Simulation summary

[DFT (r2SCAN)] AgFeOF2 (space group Imma): maximal altermagnetic spin-splitting energy = 0.25 eV, mean altermagnetic band splitting = 0.046 eV, energy of the lowest non-altermagnetic order relative to the lowest altermagnetic order = 46.2 meV per magnetic atom
[r2SCAN+U] orthorhombic YCrO3: maximal altermagnetic spin-splitting energy = 0.11 eV, mean altermagnetic band splitting = 0.020 eV, energy of the lowest non-altermagnetic order relative to the lowest altermagnetic order = 3.1 meV per magnetic atom
[r2SCAN+U] CaFeF5 (space group C2/c): maximal altermagnetic spin-splitting energy = 0.12 eV, mean altermagnetic band splitting = 0.027 eV, energy of the lowest non-altermagnetic order relative to the lowest altermagnetic order = -0.3 meV per magnetic atom
[r2SCAN+U] Fe2BrF5 (space group Imm2): maximal altermagnetic spin-splitting energy = 0.47 eV, mean altermagnetic band splitting = 0.074 eV, energy of the lowest non-altermagnetic order relative to the lowest altermagnetic order = 35.6 meV per magnetic atom
[DFT (r2SCAN)] polar LiOsO3: maximal altermagnetic spin-splitting energy = 0.30 eV, mean altermagnetic band splitting = 0.054 eV, energy of the lowest non-altermagnetic order relative to the lowest altermagnetic order = 114.9 meV per magnetic atom
[DFT (r2SCAN)] CuFeVS4 (space group P-42c): maximal altermagnetic spin-splitting energy = 0.38 eV, mean altermagnetic band splitting = 0.096 eV, energy of the lowest non-altermagnetic order relative to the lowest altermagnetic order = 12.0 meV per magnetic atom
[r2SCAN+U] AgNiCl3 (space group R3c): maximal altermagnetic spin-splitting energy = 0.06 eV, energy of the lowest non-altermagnetic order relative to the lowest altermagnetic order = 20.7 meV per magnetic atom
[r2SCAN+U+rVV10] CsWCl6 (space group C2/c): maximal altermagnetic spin-splitting energy = 0.21 eV, mean altermagnetic band splitting = 0.058 eV, energy of the lowest non-altermagnetic order relative to the lowest altermagnetic order = 0.1 meV per magnetic atom
[r2SCAN+rVV10] silver bismuth fluoride (AgBiF7) (space group Imma): maximal altermagnetic spin-splitting energy = 0.12 eV, mean altermagnetic band splitting = 0.010 eV, energy of the lowest non-altermagnetic order relative to the lowest altermagnetic order = 0.1 meV per magnetic atom
[r2SCAN+rVV10] Tl2Cu3Pd2PtO8 (space group C2/c): maximal altermagnetic spin-splitting energy = 0.34 eV, mean altermagnetic band splitting = 0.061 eV, energy of the lowest non-altermagnetic order relative to the lowest altermagnetic order = -4.7 meV per magnetic atom
[DFT (r2SCAN)] lead copper oxide (PbCu5O6) (space group Imma): maximal altermagnetic spin-splitting energy = 0.08 eV, mean altermagnetic band splitting = 0.011 eV, energy of the lowest non-altermagnetic order relative to the lowest altermagnetic order = 2.7 meV per magnetic atom
[r2SCAN+U] Ni2CoF6 (space group P42/mnm): maximal altermagnetic spin-splitting energy = 0.19 eV, mean altermagnetic band splitting = 0.040 eV, energy of the lowest non-altermagnetic order relative to the lowest altermagnetic order = 7.4 meV per magnetic atom
[r2SCAN+rVV10] Mn2SiSe4 (space group Pnma): maximal altermagnetic spin-splitting energy = 0.14 eV, mean altermagnetic band splitting = 0.016 eV, energy of the lowest non-altermagnetic order relative to the lowest altermagnetic order = 5.1 meV per magnetic atom
[r2SCAN+U] nickel tin fluoride (NiSnF4) (space group Fdd2): maximal altermagnetic spin-splitting energy = 0.16 eV, mean altermagnetic band splitting = 0.041 eV, energy of the lowest non-altermagnetic order relative to the lowest altermagnetic order = 8.3 meV per magnetic atom
[r2SCAN+rVV10] rubidium silver scandium fluoride (RbAgScF6) (space group Imma): maximal altermagnetic spin-splitting energy = 0.21 eV, mean altermagnetic band splitting = 0.039 eV, energy of the lowest non-altermagnetic order relative to the lowest altermagnetic order = 0.0 meV per magnetic atom
[r2SCAN+U] Fe2O(AsO4) (space group I4_1md): maximal altermagnetic spin-splitting energy = 0.33 eV, mean altermagnetic band splitting = 0.112 eV, energy of the lowest non-altermagnetic order relative to the lowest altermagnetic order = 19.2 meV per magnetic atom